Computed values

An O atom (bonded to 1 In and 2 Ga; 2.47 Å from the defect) at an O vacancy (charge +2; the missing O was bonded to 1 In and 2 Ga; nearest metals In at 2.3 Å, Ga at 2.5 Å, Ga at 2.9 Å, Ga at 3.1 Å and Ga at 3.3 Å) in In-Ga-O in the amorphous phase (In:Ga at. ratio 1:5) was studied in r2SCAN meta-GGA (remark: not checked against measurements; a learned potential made the glass; includes a lasting rearrangement of the glass; without the cell's charged background, about 0.2 eV higher per unit of positive charge; with the core hole its sign may differ), where its O 1s BE shift (initial state only) vs. mean O BE of the defect-free film equals 0.71 eV and its initial-state oxygen 1s core-electron binding energy minus that of the same atom without the defect equals 0.72 eV.
An O atom (bonded to 3 Ga; 2.52 Å from the defect) at an O vacancy (charge +2; the missing O was bonded to 3 Ga; nearest metals Ga at 2.0 Å, Ga at 2.1 Å, Ga at 2.7 Å, Ga at 2.9 Å and Ga at 3.3 Å) in Ga-Zn-O in the amorphous phase (Ga:Zn at. ratio 5:1) was studied in r2SCAN meta-GGA (remark: not checked against measurements; a learned potential made the glass; includes a lasting rearrangement of the glass; without the cell's charged background, about 0.2 eV higher per unit of positive charge; with the core hole its sign may differ), where its O 1s BE shift (initial state only) vs. mean O BE of the defect-free film equals -0.30 eV and its initial-state oxygen 1s core-electron binding energy minus that of the same atom without the defect equals -0.17 eV.
Within r2SCAN meta-GGA, an O atom (bonded to 3 In; to 4 In without the defect; 1.98 Å from the defect) at an O vacancy (charge +2; the missing O was bonded to 3 In; nearest metals In at 2.2 Å, In at 2.3 Å, In at 2.4 Å, Ga at 3.6 Å and Ga at 3.8 Å) in amorphous In-Ga oxide (In:Ga = 3:1) (remark: not checked against measurements; a learned potential made the glass; includes a lasting rearrangement of the glass; without the cell's charged background, about 0.2 eV higher per unit of positive charge; with the core hole its sign may differ) is found to have an O 1s BE shift (initial state only) vs. mean O BE of the defect-free film of 0.40 eV and an initial-state oxygen 1s core-electron binding energy minus that of the same atom without the defect of 0.73 eV.
An O atom (of a hydroxyl; neighbours Ga at 1.85 Å (which has 4 O), Ga at 1.90 Å (4 O); H at 0.996 Å; 1.0 Å from the defect) at interstitial H (charge -1; as a hydroxyl; nearest metals Ga at 2.4 Å, Ga at 2.4 Å, Ga at 2.6 Å, Ga at 2.9 Å and Ga at 3.0 Å) in amorphous Ga-Zn oxide (Ga:Zn = 2:1) was studied in r2SCAN meta-GGA (remark: not checked against measurements; a learned potential made the glass; metals trap two of the electrons; includes a lasting rearrangement of the glass; without the cell's charged background, about 0.2 eV higher per unit of positive charge; with the core hole its sign may differ), where its O 1s BE shift (initial state only) vs. mean O BE of the defect-free film equals 0.92 eV and its initial-state oxygen 1s core-electron binding energy minus that of the same atom without the defect equals 0.90 eV.
Within r2SCAN meta-GGA, an O atom (bonded to 2 In and 1 Ga; 2.59 Å from the defect) at interstitial H (charge -1; as H on metal; nearest metals In at 1.8 Å, In at 2.2 Å, Ga at 3.0 Å, Zn at 3.6 Å and In at 3.7 Å) in amorphous indium gallium zinc oxide with an atomic ratio of In:Ga:Zn = 3:2:1 (remark: not checked against measurements; a learned potential made the glass; usually not the lowest form at this charge; includes a lasting rearrangement of the glass; without the cell's charged background, about 0.2 eV higher per unit of positive charge; with the core hole its sign may differ) is found to have an O 1s BE shift (initial state only) vs. mean O BE of the defect-free film of 0.06 eV and an initial-state oxygen 1s core-electron binding energy minus that of the same atom without the defect of 0.02 eV.
Within r2SCAN meta-GGA, an O atom (bonded to 1 Ga and 2 Zn; 2.70 Å from the defect) at an O vacancy (charge +2; the missing O was bonded to 1 In and 2 Ga; nearest metals Ga at 2.0 Å, In at 2.6 Å, Zn at 2.8 Å, Ga at 2.8 Å and Ga at 3.2 Å) in amorphous InGaZnO4 of low density (5.24 g/cm³) (remark: not checked against measurements; a learned potential made the glass; includes a lasting rearrangement of the glass; without the cell's charged background, about 0.2 eV higher per unit of positive charge; with the core hole its sign may differ) is found to have an O 1s BE shift (initial state only) vs. mean O BE of the defect-free film of -0.26 eV and an initial-state oxygen 1s core-electron binding energy minus that of the same atom without the defect of 0.15 eV.
An O atom (bonded to 2 In and 2 Zn; 3.51 Å from the defect) at an O vacancy holding one H (charge -1; as H on metal; the missing O was bonded to 3 In and 1 Zn; nearest metals In at 1.9 Å, In at 2.1 Å, In at 2.6 Å, Zn at 2.7 Å and In at 2.9 Å) in amorphous In-Zn oxide (In:Zn = 2:1) was studied in r2SCAN meta-GGA (remark: not checked against measurements; a learned potential made the glass; it may ionize in a larger cell; metals trap two of the electrons, and in HSE06 such forms are almost never as stable as charge +1; without the cell's charged background, about 0.2 eV higher per unit of positive charge; with the core hole its sign may differ), where its O 1s BE shift (initial state only) vs. mean O BE of the defect-free film equals 0.19 eV and its initial-state oxygen 1s core-electron binding energy minus that of the same atom without the defect equals -0.08 eV.
An O atom (bonded to 3 In and 1 Zn; 3.23 Å from the defect) at an O vacancy (charge 0; the missing O was bonded to 1 In and 3 Zn; nearest metals In at 1.9 Å, Zn at 2.0 Å, Zn at 2.3 Å, Zn at 2.4 Å and In at 2.9 Å) in In-Zn-O in the amorphous phase (In:Zn at. ratio 1:1) was studied in r2SCAN meta-GGA (remark: not checked against measurements; a learned potential made the glass; it may ionize in a larger cell; with the core hole its sign may differ), where its O 1s BE shift (initial state only) vs. mean O BE of the defect-free film equals -0.06 eV and its initial-state oxygen 1s core-electron binding energy minus that of the same atom without the defect equals -0.30 eV.
An O atom (bonded to 1 Ga and 2 Zn; 3.13 Å from the defect) at an O vacancy (charge +2; the missing O was bonded to 1 Ga and 2 Zn; nearest metals Zn at 1.7 Å, Ga at 2.6 Å, Zn at 3.1 Å, Zn at 3.2 Å and Ga at 3.3 Å) in Ga-Zn-O in the amorphous phase (Ga:Zn at. ratio 1:2) was studied in r2SCAN meta-GGA (remark: not checked against measurements; a learned potential made the glass; without the cell's charged background, about 0.2 eV higher per unit of positive charge; with the core hole its sign may differ), where its O 1s BE shift (initial state only) vs. mean O BE of the defect-free film equals -0.31 eV and its initial-state oxygen 1s core-electron binding energy minus that of the same atom without the defect equals -0.01 eV.
An O atom (bonded to 2 In, 1 Ga and 1 Zn; 3.83 Å from the defect) at interstitial H (charge -1; as H on metal; nearest metals Zn at 1.6 Å, In at 1.9 Å, Zn at 2.4 Å, Zn at 2.5 Å and Ga at 2.9 Å) in amorphous indium gallium zinc oxide with an atomic ratio of In:Ga:Zn = 2:1:3 was studied in r2SCAN meta-GGA (remark: not checked against measurements; a learned potential made the glass; usually not the lowest form at this charge; without the cell's charged background, about 0.2 eV higher per unit of positive charge; with the core hole its sign may differ), where its O 1s BE shift (initial state only) vs. mean O BE of the defect-free film equals -0.64 eV and its initial-state oxygen 1s core-electron binding energy minus that of the same atom without the defect equals -0.13 eV.
Within r2SCAN meta-GGA, an O atom (bonded to 2 In and 2 Zn; 3.45 Å from the defect) at an O vacancy with one H 2.2 Å away (charge -1; as H on metal; the missing O was bonded to 4 Zn; the metals nearest to the vacant site are Zn at 1.6 Å, Zn at 1.6 Å, Zn at 1.9 Å, Zn at 2.3 Å and Zn at 3.4 Å) in In-Zn-O in the amorphous phase (In:Zn at. ratio 1:5) (remark: not checked against measurements; a learned potential made the glass; it may ionize in a larger cell; metals trap two of the electrons, and in HSE06 such forms are almost never as stable as charge +1; without the cell's charged background, about 0.2 eV higher per unit of positive charge; with the core hole its sign may differ) is found to have an O 1s BE shift (initial state only) vs. mean O BE of the defect-free film of 0.02 eV and an initial-state oxygen 1s core-electron binding energy minus that of the same atom without the defect of -0.15 eV.
Within r2SCAN meta-GGA, an O atom (bonded to 2 In and 2 Zn; 3.43 Å from the defect) at interstitial H (charge +1; as a hydroxyl; nearest metals Zn at 2.3 Å, In at 2.5 Å, In at 2.6 Å, In at 2.8 Å and In at 2.9 Å) in In-Zn-O in the amorphous phase (In:Zn at. ratio 1:2) (remark: not checked against measurements; a learned potential made the glass; without the cell's charged background, about 0.2 eV higher per unit of positive charge; with the core hole its sign may differ) is found to have an O 1s BE shift (initial state only) vs. mean O BE of the defect-free film of 0.27 eV and an initial-state oxygen 1s core-electron binding energy minus that of the same atom without the defect of -0.05 eV.
An O atom (neighbours In at 2.19 Å (which has 6 O), In at 2.20 Å (5 O), In at 2.25 Å (6 O), In at 2.30 Å (6 O); 2.02 Å from the defect) at an O vacancy (charge +2; the missing O was bonded to 2 In and 2 Ga; nearest metals Ga at 2.3 Å, Ga at 2.3 Å, In at 2.4 Å, In at 2.4 Å and In at 3.6 Å) in In-Ga-O in the amorphous phase (In:Ga at. ratio 2:1) was studied in r2SCAN meta-GGA (remark: not checked against measurements; a learned potential made the glass; without the cell's charged background, about 0.2 eV higher per unit of positive charge; with the core hole its sign may differ), where its O 1s BE shift (initial state only) vs. mean O BE of the defect-free film equals 0.29 eV and its initial-state oxygen 1s core-electron binding energy minus that of the same atom without the defect equals 0.85 eV.
Within r2SCAN meta-GGA, an O atom (bonded to 1 In and 2 Ga; 2.91 Å from the defect) at an O vacancy (charge +2; the missing O was bonded to 2 Ga and 2 Zn; nearest metals Ga at 2.1 Å, Zn at 2.2 Å, Zn at 2.5 Å, Ga at 2.6 Å and Ga at 3.4 Å) in amorphous indium gallium zinc oxide with an atomic ratio of In:Ga:Zn = 1:2:1 (remark: not checked against measurements; a learned potential made the glass; without the cell's charged background, about 0.2 eV higher per unit of positive charge; with the core hole its sign may differ) is found to have an O 1s BE shift (initial state only) vs. mean O BE of the defect-free film of 0.43 eV and an initial-state oxygen 1s core-electron binding energy minus that of the same atom without the defect of 0.07 eV.
Within r2SCAN meta-GGA, an O atom (bonded to 4 In; to 3 In without the defect; 3.18 Å from the defect) at an O vacancy (charge 0; the missing O was bonded to 2 In and 1 Ga; nearest metals Ga at 1.5 Å, In at 1.6 Å, In at 2.3 Å, In at 3.2 Å and In at 3.5 Å) in amorphous In-Ga-Zn oxide (In:Ga:Zn = 10:1:1) (remark: not checked against measurements; a learned potential made the glass; with the core hole its sign may differ) is found to have an O 1s BE shift (initial state only) vs. mean O BE of the defect-free film of 0.26 eV and an initial-state oxygen 1s core-electron binding energy minus that of the same atom without the defect of 0.42 eV.
An O atom (bonded to 2 Ga and 1 Zn; 1.61 Å from the defect) at interstitial H (charge +1; as a hydroxyl; nearest metals Ga at 2.3 Å, Zn at 2.4 Å, Zn at 2.5 Å, Ga at 2.7 Å and Ga at 2.8 Å) in Ga-Zn-O in the amorphous phase (Ga:Zn at. ratio 1:1) was studied in r2SCAN meta-GGA (remark: not checked against measurements; a learned potential made the glass; without the cell's charged background, about 0.2 eV higher per unit of positive charge; with the core hole its sign may differ), where its O 1s BE shift (initial state only) vs. mean O BE of the defect-free film equals 0.28 eV and its initial-state oxygen 1s core-electron binding energy minus that of the same atom without the defect equals 0.58 eV.
Within r2SCAN meta-GGA, an O atom (bonded to 2 In and 2 Zn; 2.98 Å from the defect) at an O vacancy holding one H (charge -1; as H on metal; the missing O was bonded to 1 In and 3 Zn; nearest metals Zn at 1.7 Å, Zn at 1.9 Å, In at 2.0 Å, Zn at 2.1 Å and Zn at 3.3 Å) in amorphous indium gallium zinc oxide with an atomic ratio of In:Ga:Zn = 3:1:2 (remark: not checked against measurements; a learned potential made the glass; it may ionize in a larger cell; metals trap two of the electrons, and in HSE06 such forms are almost never as stable as charge +1; without the cell's charged background, about 0.2 eV higher per unit of positive charge; with the core hole its sign may differ) is found to have an O 1s BE shift (initial state only) vs. mean O BE of the defect-free film of 0.21 eV and an initial-state oxygen 1s core-electron binding energy minus that of the same atom without the defect of 0.07 eV.
An O atom (bonded to 2 In and 2 Ga; to 2 In and 1 Ga without the defect; 2.48 Å from the defect) at an O vacancy holding one H (charge -1; as H on metal; the missing O was bonded to 1 In and 3 Ga; nearest metals Ga at 1.7 Å, Ga at 1.9 Å, Ga at 2.2 Å, In at 2.5 Å and Ga at 3.4 Å) in In-Ga-O in the amorphous phase (In:Ga at. ratio 1:2) was studied in r2SCAN meta-GGA (remark: not checked against measurements; a learned potential made the glass; it may ionize in a larger cell; metals trap two of the electrons, and in HSE06 such forms are almost never as stable as charge +1; without the cell's charged background, about 0.2 eV higher per unit of positive charge; with the core hole its sign may differ), where its O 1s BE shift (initial state only) vs. mean O BE of the defect-free film equals -0.06 eV and its initial-state oxygen 1s core-electron binding energy minus that of the same atom without the defect equals 0.35 eV.
An O atom (bonded to 1 Ga and 3 Zn; 2.48 Å from the defect) at interstitial H (charge -1; as H on metal; nearest metals Zn at 1.5 Å, Zn at 2.0 Å, Zn at 2.7 Å, Zn at 2.8 Å and Zn at 3.0 Å) in Ga-Zn-O in the amorphous phase (Ga:Zn at. ratio 1:5) was studied in r2SCAN meta-GGA (remark: not checked against measurements; a learned potential made the glass; usually not the lowest form at this charge; without the cell's charged background, about 0.2 eV higher per unit of positive charge; with the core hole its sign may differ), where its O 1s BE shift (initial state only) vs. mean O BE of the defect-free film equals 0.54 eV and its initial-state oxygen 1s core-electron binding energy minus that of the same atom without the defect equals -0.02 eV.
Within r2SCAN meta-GGA, an O atom (bonded to 2 Ga and 1 Zn; 3.94 Å from the defect) at an O vacancy (charge +2; the missing O was bonded to 1 In and 2 Ga; nearest metals Ga at 2.1 Å, In at 2.1 Å, Ga at 2.6 Å, Ga at 3.0 Å and In at 3.5 Å) in amorphous indium gallium zinc oxide with an atomic ratio of In:Ga:Zn = 1:4:1 (remark: not checked against measurements; a learned potential made the glass; without the cell's charged background, about 0.2 eV higher per unit of positive charge; with the core hole its sign may differ) is found to have an O 1s BE shift (initial state only) vs. mean O BE of the defect-free film of -0.06 eV and an initial-state oxygen 1s core-electron binding energy minus that of the same atom without the defect of -0.10 eV.
Within r2SCAN meta-GGA, an O atom (bonded to 2 In and 1 Ga; 3.79 Å from the defect) at interstitial H (charge -1; as H on metal; nearest metals Zn at 1.8 Å, In at 1.8 Å, Zn at 3.2 Å, Ga at 3.4 Å and Ga at 3.7 Å) in amorphous indium gallium zinc oxide with an atomic ratio of In:Ga:Zn = 4:1:1 (remark: not checked against measurements; a learned potential made the glass; usually not the lowest form at this charge; includes a lasting rearrangement of the glass; without the cell's charged background, about 0.2 eV higher per unit of positive charge; with the core hole its sign may differ) is found to have an O 1s BE shift (initial state only) vs. mean O BE of the defect-free film of -0.34 eV and an initial-state oxygen 1s core-electron binding energy minus that of the same atom without the defect of -0.10 eV.
An O atom (bonded to 1 In and 2 Zn; 1.99 Å from the defect) at interstitial H (charge -1; as a hydroxyl; nearest metals Zn at 2.4 Å, Zn at 2.9 Å, In at 2.9 Å, Zn at 2.9 Å and In at 3.0 Å) in In-Zn-O in the amorphous phase (In:Zn at. ratio 1:3) was studied in r2SCAN meta-GGA (remark: not checked against measurements; a learned potential made the glass; it may ionize in a larger cell; metals trap two of the electrons, and in HSE06 such forms are almost never as stable as charge +1; includes a lasting rearrangement of the glass; without the cell's charged background, about 0.2 eV higher per unit of positive charge; with the core hole its sign may differ), where its O 1s BE shift (initial state only) vs. mean O BE of the defect-free film equals 0.09 eV and its initial-state oxygen 1s core-electron binding energy minus that of the same atom without the defect equals 0.27 eV.
Within r2SCAN meta-GGA, an O atom (bonded to 4 In; 3.55 Å from the defect) at interstitial H (charge +1; as a hydroxyl; nearest metals Ga at 2.4 Å, In at 2.6 Å, Zn at 2.9 Å, In at 3.1 Å and In at 3.2 Å) in amorphous indium gallium zinc oxide with an atomic ratio of In:Ga:Zn = 5:1:6 (remark: not checked against measurements; a learned potential made the glass; without the cell's charged background, about 0.2 eV higher per unit of positive charge; with the core hole its sign may differ) is found to have an O 1s BE shift (initial state only) vs. mean O BE of the defect-free film of 0.16 eV and an initial-state oxygen 1s core-electron binding energy minus that of the same atom without the defect of -0.04 eV.